Calculated properties

gas-phase reaction [Zr(SiH3)4]2 → 2 Zr(SiH3)4 | a collision-limit estimate on CCSD(T)//PBE0-D3(BJ) (remark: not checked against measurements; a species has a lower, rearranged form) | log10 of an upper bound on the high-pressure rate constant in s⁻¹ at 200 °C: -24.6 | log10 of an upper bound on the high-pressure rate constant in s⁻¹ at 300 °C: -16.1 | log10 of an upper bound on the high-pressure rate constant in s⁻¹ at 400 °C: -10.2
β-Si3N4(0001) with 6.0 OH and 6.0 NH per nm², after adsorbing 4.0 HCl per nm², 1.50 nm² cell | r²SCAN+rVV10 (remark: a rebuilt layer, which a real surface needn't reach; from a provisional projection; the starting surface has a lower form) | ICOHP(H-N), mean for added H bonded to 1 N: -8.54 eV | mean H-N bond order (ICOBI) for added H bonded to 1 N: 0.79
orthorhombic HfO2 (hafnium(IV) oxide) (Pca2_1), Al–Al defect pair (Al_{Hf}–Al_{Hf}), charge -1, spin 1/2, about C1 symmetry, nucleus: Al with 6 O at 1.86 to 2.03 Å, part of the defect, 1.86 Å from the atom with the most spin | HSE06 (remark: this charge is never the stable one; the electron may be partly the host's own; the isotropic part lacks core polarization) | a_iso(²⁷Al): -31.1 MHz | b(²⁷Al) = (A∥ − A_iso)/2: 1.31 MHz
InGaAs2, PKA on the As sublattice, CuAu-type ordered zinc blende, 2 Ga + 2 In nearest neighbours, 144-atom supercell, 0 K, PKA along [-1 0.89 0.53], 12° from the nearest bond, impact parameter 0.5 Å to the Ga atom 2.4 Å ahead along the path | r²SCAN molecular dynamics | maximum displacement of the primary knock-on atom after a recoil of 6.91 eV: 0.88 angstrom | maximum displacement of the primary knock-on atom after a recoil of 8.29 eV: 0.94 angstrom | maximum displacement of the primary knock-on atom after a recoil of 9.95 eV: 1.41 angstrom | maximum displacement of the primary knock-on atom after a recoil of 10.9 eV: 1.07 angstrom | maximum displacement of the primary knock-on atom after a recoil of 11.9 eV: 1.16 angstrom
OH-terminated α-cristobalite SiO2(101), 4.9 single SiOH/nm², reaction O-V(NEtMe)3* + H2O → O-V(NEtMe)2(OH)* + HNEtMe (co-reactant's ligand exchange; following O-H* + V(NEtMe)4 → O-V(NEtMe)3* + HNEtMe; the grafted V is bonded to one O of the surface), 1.63 nm² surface cell | rev-vdW-DF2//r²SCAN+rVV10 (remark: not checked against measurements) | reactant adsorption energy (negative if bound): -0.59 eV | ΔE_rxn from the separated reactants to the separated products: -0.09 eV | reaction energy at the most stable site found, from separated reactants to separated products: -0.35 eV | E(adsorbed products) − E(separated reactants), before desorption: -0.67 eV | energy of desorption of the gaseous product: 0.58 eV
cubic AlAs (aluminium arsenide) (F-43m), Al-site Mg in the core of the 90° Al-core Shockley partial, Burgers vector 1/6⟨112⟩, line along ⟨110⟩, glide plane (111), core structure: glide set, with the double-period reconstruction, one defect per 16.1 Å of line | r2SCAN (remark: this method missed its lab check in Si; includes the potential of a charged line, which depends on the cell) | binding energy to the dislocation (positive = attractive) at a Fermi level 0.78 eV above the VBM: 0.89 eV | binding energy to the dislocation (positive = attractive) at a Fermi level 1.29 eV above the VBM: 0.13 eV
a-In-Zn-O (cation ratio In:Zn = 1:2), O atom (bonded to 4 Zn; 2.92 Å from the defect) at interstitial H (charge -1; as H on metal; nearest metals Zn at 1.6 Å, Zn at 1.8 Å, Zn at 2.5 Å, In at 2.9 Å and Zn at 3.3 Å) | LAK on r²SCAN geometries (remark: such values missed their lab check; a learned potential made the glass; usually not the lowest form at this charge) | ¹⁷O NMR quadrupolar coupling parameter C_Q: -1.43 MHz
the reaction Ir(CH2CHCHCH2)(Cp)* → Ir(Cp)* + CH2CHCHCH2* on Ir(111) precovered with 5.6 NH per nm², 1.61 nm² cell | rev-vdW-DF2 (remark: the layer has a lower arrangement that the search missed; counts from the reactant's rearranged layer; the top may be too high, as its layer is in a higher form than the reactant's; the search may have missed a lower arrangement of the layer; DFT didn't follow the whole path) | breaking Ir-C bond distance at the TS: 2.58 angstrom | rigid-slab imaginary frequency at the first-order saddle point, given as a positive number: 149 1/cm | net charge on the adsorbate at the saddle point (Bader partitioning): 0.08 e | ZPVE correction to the forward barrier height: -0.08 eV
2H-aluminium nitride, Zr–vacancy defect pair (Zr_{Al}–V_{N}), charge +1, spin 1/2, about Cs symmetry, nucleus: Al with 4 N at 1.89 to 1.90 Å, 3.19 Å from the atom with the most spin | HSE06 (remark: the isotropic part lacks core polarization) | aluminum-27 A-tensor principal value closest to zero: 8.80 MHz | aluminum-27 A-tensor principal value ranked second by magnitude: 9.66 MHz | ²⁷Al principal hyperfine constant Aii (largest in magnitude): 11.9 MHz
clean Si(111) (2×2) reconstructed with adatoms, reaction SnCl4(g) → SnCl3* + Cl* (dissociative adsorption; SnCl3 goes to the Si rest atom and Cl to the Si adatom) at an adatom and the nearest rest atom (bare Si and bare Si), 1.54 nm² supercell | r²SCAN+rVV10 (remark: this method missed its lab check on barriers; no saddle was found; the barrier from the intact adsorbed state is unknown) | energy barrier from the path's initial state: 0.00 eV
Mg adatom on bare InP(110) | transition-state theory on PBEsol with r²SCAN+rVV10's prefactor (remark: the same calculation in r2SCAN+rVV10 missed its lab check on barriers; the adatom is metastable, as it's lower once it enters or rearranges the surface; the prefactor is assumed, and may be tenfold off) | hopping rate per path in the easiest direction at 25 °C: 7.0 s⁻¹ | hopping rate per path in the easiest direction at 100 °C: 1800 s⁻¹ | hopping rate per path in the easiest direction at 250 °C: 1e+06 s⁻¹ | hopping rate per path in the easiest direction at 400 °C: 3.3e+07 s⁻¹
beta-Ga2O3 (C2/m), vacancy of Ga next to interstitial H, on the Ga site with 4 O neighbours at a mean 1.84 Å, net spin 2 μB at charge 0 and 1 μB at charge -1, in a metastable form at charge 0 | DD-r²SCAN (remark: one charge is never the lowest (negative U); the spin is unsure; the host also self-traps holes; such values missed their lab check) | classical (Franck-Condon) emission energy for radiative hole capture at charge -1: 0.54 eV | vertical valence-band-to-defect transition energy, initial charge 0: 3.36 eV
a-InGaZnO (In:Ga:Zn = 1:3:2), In atom (bonded to 6 O; 3.78 Å from the defect) at an O vacancy holding one H (charge +1; as H on metal; the missing O was bonded to 2 Ga and 2 Zn; nearest metals Zn at 1.7 Å, Ga at 1.9 Å, Ga at 2.3 Å, Zn at 2.4 Å and Ga at 3.4 Å) | r2SCAN (remark: not checked against measurements; a learned potential made the glass; without the cell's charged background, about 0.2 eV higher per unit of positive charge; with the core hole its sign may differ) | initial-state contribution to the In 1s binding energy shift from the average over In atoms in the defect-free film: 0.05 eV | initial-state contribution to the In 1s binding energy shift, referenced to the same atom with no defect present: 0.40 eV
α-In2Se3-type monolayer of Ga2S2Se (S-Ga-S-Ga-Se from the bottom), relaxed from a polar starting structure with the fourfold-coordinated metal at the bottom and the sixfold-coordinated one on top | HSE06 on r²SCAN+rVV10 geometries (remark: not checked against measurements) | VB edge position at Γ relative to E_vac on the upper side: -6.603 eV | conduction band minimum at Γ relative to the top vacuum level: -4.755 eV
monoclinic ZrO2 (P21/c), Ge on Zr's site next to Ge on Zr's site, charge +1, spin 1/2, about Ci symmetry, nucleus: Zr with 7 O at 2.02 to 2.72 Å, 2.72 Å from the atom with the most spin, mean of 2 alike | r²SCAN on HSE06 geometries (remark: the isotropic part is numerically unsure by about 3 MHz; the isotropic part lacks core polarization; in a test radical the isotropic part was over 25% off the all-electron value) | ⁹¹Zr isotropic hyperfine coupling constant: 1.11 MHz
Ni(dmap)2 adsorbed on Al/Ni-terminated NiAl(110) precovered with 4.9 C2H5 per nm², 1.64 nm² cell, dmap: 1-dimethylamino-2-propoxide | optB88-vdW//rev-vdW-DF2 (remark: the same calculation in rev-vdW-DF2 missed its lab check on clean surfaces) | adsorption energy (negative values indicate binding): -1.10 eV
alpha-Al2O3 (R-3c), C on O's site next to Mg on Al's site, in its lowest form at each charge | r2SCAN (remark: not checked against measurements) | relaxation volume of the defect with charge 0: 9.4 Å^3
ZnSe (space group F-43m) doped with Cl to 1.4×10²¹ cm⁻³ (6.25% substitution of Se), periodically doped with neutral impurities, r2SCAN cell parameters from before doping, excluding SOC | LAK on r²SCAN geometries (remark: not checked against measurements) | rigid-band EF − E_CBM of the pure host at equal electron concentration: 1.238 eV | N(EF) of the undoped host with rigid bands filled to the same electron concentration: 6.2e+21 per eV per cm³
Zr on Ti's site in amorphous Ti47N33O20, mean over sites | PBEsol on r²SCAN geometries (remark: not checked against measurements; a learned potential made the glass) | substitution energy relative to bulk Zr and bulk Ti: 0.19 eV
Nb(CH3)3Cl2* → Nb(CH3)3Cl* + Cl* on I-precovered, Si-terminated NbSi2(10-12) (5.2 I/nm²), surface cell area 1.53 nm² | r²SCAN+rVV10//rev-vdW-DF2 (remark: the same calculation in rev-vdW-DF2 missed its lab check on clean surfaces' barriers; the surface itself rearranges; the layer rearranges into a higher form than its reference, and a lower one may exist; it binds differently on the clean surface) | coverage-induced shift of the transition-state energy from its clean-surface value, both relative to the gas phase: 2.68 eV
intermediate in the aqueous cleavage of the Si-O bond of SiF-O at a corner of the prism Si6O9, on the edge between its two triangles, whose other corners bear H (a cluster model of SiO2) by HF with H3O⁺, 3 further explicit waters, etchant at 1 mol/L, its parts already together, associative path; at this point: adduct | ωB97M-V/SMD//B3LYP-D4 | Si-O Wiberg bond order (bond to the leaving group): 0.66 | partial charge on the central Si from IAO population analysis: 1.96 e | IAO atomic charge on the departing O atom: -1.00 e
a-InGaZnO (In:Ga:Zn = 2:3:1), Zn atom (bonded to 4 O; to 5 O without the defect; 2.34 Å from the defect) at an O vacancy holding one H (charge +1; as H on metal; the missing O was bonded to 2 In, 1 Ga and 1 Zn; nearest metals Ga at 2.1 Å, In at 2.2 Å, Zn at 2.3 Å, In at 2.9 Å and Ga at 3.5 Å) | r2SCAN (remark: such values missed their lab check; a learned potential made the glass) | ⁶⁷Zn quadrupolar coupling constant C_Q: 26.2 MHz | electric-field-gradient (EFG) asymmetry η: 0.84
reaction Rh(MeCp)* → Rh(cyclo[C(CH2)CHCHCHCH])* + H* on Rh(111) | harmonic transition-state theory on RPBE//rev-vdW-DF2 (remark: an adsorbate's ring lies on the surface, and has nearly left its metal) | log10 of the reverse rate coefficient in s⁻¹ per surface site at 300 °C, for unit coverages of the reacting species: 8.6
gaseous RuH2, name: ruthenium dihydride | binary-encounter-Bethe (BEB) theory on G0W0 levels//ωB97X-D3(BJ) (remark: not checked against measurements) | electron-impact ionisation rate coefficient for Maxwellian electrons at kT = 2 eV: 6.7e-16 m³/s | electron-impact ionisation rate coefficient for Maxwellian electrons at kT = 3 eV: 4e-15 m³/s | electron-impact ionisation rate coefficient for Maxwellian electrons at kT = 5 eV: 2e-14 m³/s | electron-impact ionisation rate coefficient for Maxwellian electrons at kT = 10 eV: 7.8e-14 m³/s
bare Co(0001), reaction WF6 → WF5* + F* (dissociative adsorption), 0.84 nm² cell | transition-state theory on rev-vdW-DF2//r²SCAN+rVV10 (remark: r2SCAN+rVV10 missed its lab check on barriers; a higher saddle may lie on the way; the saddle covers only a later part of the step) | decadic logarithm of the rate per available site in 1/s, from the gas phase over the barrier, at 1 Torr and 100 °C: 1.9 | decadic logarithm of the rate per available site in 1/s, from the gas phase over the barrier, at 1 Torr and 200 °C: 1.6 | decadic logarithm of the rate per available site in 1/s, from the gas phase over the barrier, at 1 Torr and 300 °C: 1.5 | decadic logarithm of the rate per available site in 1/s, from the gas phase over the barrier, at 1 Torr and 400 °C: 1.4
a C dangling bond (backed by three Si, a C adatom over a second-layer C) with P in place of the C near the interface of SiO2 on the polar faces of 4H-SiC, 0.4 Å into the amorphous SiO2 from interface 1, the Si face, (0001), of 4H-SiC against SiO2 | TASK (remark: one site in one model; one charge is only metastable; the same calculation in HSE06 missed its lab check) | defect level (0/-1) above EV of 4H-SiC: 3.43 eV | defect level (-1/-2) above EV of 4H-SiC: 3.70 eV
a-Ga-Zn-O (cation ratio Ga:Zn = 1:2), O atom (bonded to 2 Ga and 2 Zn; 2.91 Å from the defect) at an O vacancy holding two H (charge +2; as one H on metal and a hydroxyl; the missing O was bonded to 2 Ga and 1 Zn; nearest metals Ga at 1.9 Å, Ga at 1.9 Å, Ga at 2.9 Å, Zn at 3.0 Å and Zn at 3.3 Å) | HSE06 on r²SCAN geometries (remark: such values missed their lab check; a learned potential made the glass) | ¹⁷O NMR quadrupolar coupling parameter C_Q: 2.67 MHz
cubic yttrium sesquioxide (Ia-3), Hf–O defect pair (Hf_{Y}–O_{i}), charge 0, spin 1/2, on the Y site with 6 O at a mean 2.28 Å, about C1 symmetry, nucleus: O with 4 Y at 2.23 to 2.32 Å, 2.82 Å from the atom with the most spin | r²SCAN on HSE06 geometries (remark: this charge is never the stable one; in a test radical the isotropic part was over 25% off the all-electron value) | a_iso(¹⁷O): -7.05 MHz | electron–nuclear dipolar coupling constant T for ¹⁷O (A∥ = A_iso + 2T): -5.50 MHz
inward migration of atomic nitrogen at the (110) surface of copper, 1.8 N/nm², most stable surface site → most stable subsurface site within the top 2.15 Å | BEEF-vdW on rescaled rev-vdW-DF2 geometries (remark: the same calculation in rev-vdW-DF2 missed its lab check) | overall activation barrier Ea (not ZPE-corrected): 0.59 eV
bare TiC(100), ordered monolayer of the carboxylic acid C13H26O2 (R-COOH → RCOO* + ½ H2, R = dodecyl), 3.57 molecules per nm², 1 per cell | rev-vdW-DF2 (remark: this kind of calculation missed its lab check) | z_max(molecules) − z_max(uncoated surface), excluding H atoms: 12.5 angstrom
a-In-Ga-O (cation ratio In:Ga = 2:1), Ga atom (bonded to 5 O; 3.78 Å from the defect) at interstitial H (charge -1; as H on metal; nearest metals In at 1.8 Å, In at 1.9 Å, In at 2.9 Å, In at 3.0 Å and Ga at 3.7 Å) | r2SCAN (remark: such values missed their lab check; a learned potential made the glass; usually not the lowest form at this charge) | nuclear quadrupole coupling constant C_Q of ⁷¹Ga: -18.5 MHz | electric-field-gradient (EFG) asymmetry η: 0.38
Si vacancy defect near the (001) Si/Al2O3 interface, 3.0 Å into the Si from interface 2, the lower (001) face of Si against Al2O3, at a site bonded to 4 Si | r2SCAN (remark: one site in one model; includes a wider rearrangement of the stack; not converged with the cell's size; the same calculation in HSE06 missed its lab check) | effective correlation energy U for defect charge q = -2: 0.45 eV